Task: estimate the HSE06 result for an O vacancy near the o-Hf0.5Zr0.5O2(100)/a-Al2O3 interface (o-Hf0.5Zr0.5O2, 2.8 Å from interface 2, 2×Hf + 2×Zr coordination) (remark: one site in one model; this method missed its lab check).
Answer: vertical level above valence band of orthorhombic Hf0.5Zr0.5O2 (charge +1 to 0) 4.90 eV, relaxation energy after the vertical transition (charge +1 to 0) 0.99 eV, vertical level above valence band of orthorhombic Hf0.5Zr0.5O2 (charge 0 to +1) 2.87 eV, relaxation energy after the vertical transition (charge 0 to +1) 1.04 eV and mass-weighted displacement ΔQ between the charge states (+1/0) 3.0 amu^½ Å